DFT results

Formula; Case; Theory; In-O bond distance [angstrom]; Shortest In–C bond length [angstrom]; Longest In–C bond [angstrom]
gaseous isopropoxodimethylindium (InMe2(OiPr)); In atom (bonded to O and 2 C), free molecule; r2SCAN+rVV10; 2.02; 2.14; 2.15